Calculated properties

When monoclinic ordered Sc0.5Al0.5N (C2, #5) is calculated with PBE, the E_form is -1.4 eV per atom. We ran PBE on cubic HfRuSi (F-43m, #216) and found that its E_form is -0.4 eV per atom. We ran LDA on orthorhombic NbSe8W3 (Pmm2, #25) (remark: doubtful: it includes the strain energy of another functional's geometry) and found that its E_form is -0.7 eV per atom. We ran PW91 on spinel germanium(IV) nitride (remark: doubtful: it includes the strain energy of another functional's geometry) and found that its E_form is 0.1 eV per atom. Experimentally, Ge3N4 (phase not stated) has a formation enthalpy of -15.1 kcal/mol (298 K). We ran PBE on FePtCo (Imm2) and found that its E_form is -0.1 eV per atom. We ran PBE+U on Be2Gd5Ru3 (I213) and found that its E_form is -0.2 eV per atom. When cubic CuHg3 (Pm-3m, #221) is calculated with PBEsol, the E_form is 0.2 eV per atom. When tetragonal RbAlF4 (rubidium tetrafluoroaluminate) (P4/mbm, #127) is calculated with PBE, the E_form is -3.3 eV per atom. We ran TPSS on tetragonal LiO2Y and found that its E_form is -3.0 eV per atom. When TiNbSi4 (F222) is calculated with LDA, the E_form is -0.7 eV per atom. When hexagonal ordered W0.5Mo0.5O2 (P-6m2, #187) is calculated with PBE (remark: doubtful: it includes the strain energy of another functional's geometry), the E_form is -1.9 eV per atom. We ran LDA on InGaTeSe (Ima2) (remark: doubtful: it includes the strain energy of another functional's geometry) and found that its E_form is -0.3 eV per atom.